First-principles data

| crystal | symmetry | theory | electronic density of states near the Fermi level (within about 0.4 eV) [states/eV per atom] | spin polarization near E_F [%] | maximum local spin moment [μ_B] |
|---|---|---|---|---|---|
| NiFeLa2Ge4 | Amm2, #38 | DFT-r2SCAN | 0.501 | -21.65 | 2.512 |